{"formula": "Cs2WSBr5", "sg": "I4mm", "xc": "r²SCAN", "remark": "doubtful: the average over energy may be far from the value at the Fermi level itself, and can even change the other way", "density of states within about 0.4 eV of the Fermi energy [states/eV per atom]": 0.342}
{"formula": "Pt4Pd3", "sg": "Immm", "case": "neutral Pd vacancy (next to 2 Pd and 10 Pt), 35-atom cell", "xc": "HSE06", "density of states within about 0.4 eV of the Fermi energy [states/eV per atom]": 1.164}
{"formula": "tetragonal manganese aluminum", "sg": "P4/mmm, tetragonal", "case": "mercury incorporated on the aluminum sublattice (Hg_Al), sublattice concentration 1/16", "xc": "GGA-PBEsol", "density of states within about 0.4 eV of the Fermi energy [states/eV per atom]": 0.600, "electron spin polarization in an energy window around E_F [%]": -38.76, "net spin magnetization integrated over the cell [Bohr magnetons]": 36.82, "largest on-site spin moment [Bohr magnetons]": 2.362}
{"formula": "bcc elemental iron", "case": "substitutional silicon atom (Si_Fe), sublattice concentration 1/32", "xc": "GGA-PBEsol", "density of states within about 0.4 eV of the Fermi energy [states/eV per atom]": 0.907, "electron spin polarization in an energy window around E_F [%]": 31.59, "net spin magnetization integrated over the cell [Bohr magnetons]": 64.67, "largest on-site spin moment [Bohr magnetons]": 2.230}
{"formula": "tetragonal AlNi₅As", "sg": "P4/mmm, tetragonal", "case": "neutral aluminum vacancy (V_Al), 28-site supercell", "xc": "r²SCAN", "density of states within about 0.4 eV of the Fermi energy [states/eV per atom]": 0.857}
{"formula": "double perovskite DyBa₂SbO₆", "xc": "GGA-PBEsol", "density of states within about 0.4 eV of the Fermi energy [states/eV per atom]": 0.559, "electron spin polarization in an energy window around E_F [%]": -100, "largest on-site spin moment [Bohr magnetons]": 4.820}
{"formula": "orthorhombic AuPt₃La", "sg": "Imm2, orthorhombic", "xc": "GGA-PBEsol", "density of states within about 0.4 eV of the Fermi energy [states/eV per atom]": 0.838, "isotropic shear modulus μ (Hill approximation) [GPa]": 20.96, "modulus of elasticity (Hill average) [GPa]": 60.17, "maximum zone-centre vibrational frequency of the computational cell [1/cm]": 198.3, "Poisson's ratio (Hill)": 0.435, "isotropic aggregate V_P [km/s]": 3.382}
{"formula": "Au4In5Sn3", "sg": "I-42m", "xc": "r²SCAN", "density of states within about 0.4 eV of the Fermi energy [states/eV per atom]": 0.314}